First-principles data

Task: estimate the HSE06 result for Na2PdO2 [Cmc21].
Answer: computed band gap 3.38 eV

Q: What does HSE06 give for AgPbICl2 [P21/m]?
A: The computed band gap is 2.89 eV.

Q: What does HSE06 give for Ag2PbAuBr8 [P2/m]?
A: The computed band gap is 0.00 eV.

Q: What does HSE06 give for Y2GeI2 [R-3m]?
A: The computed band gap is 0.57 eV.

Q: What does HSE06 give for RbLiVCl6 [P312]?
A: The computed band gap is 2.45 eV.

Task: estimate the HSE06 result for CsCaNdBr6 [P-31c] (remark: 4f levels left out).
Answer: computed band gap 5.69 eV

Q: What does HSE06 give for lanthanum oxyfluoride [Pnma]?
A: The computed band gap is 6.50 eV.

Task: estimate the HSE06 result for CrTa2Se6 [C2/m].
Answer: computed band gap 0.00 eV

Q: What does HSE06 give for Ni2GeSe3 [Imm2]?
A: The computed band gap is 0.00 eV.

Task: estimate the HSE06 result for Bi2FeGaO6 [P1].
Answer: computed band gap 3.26 eV

Q: What does r2SCAN+rVV10 give for thallium(I) trithiocarbonate [C2/c]?
A: The computed band gap is 1.67 eV.

Task: estimate the r2SCAN result for cesium indium pyrophosphate [P21/c].
Answer: computed band gap 4.84 eV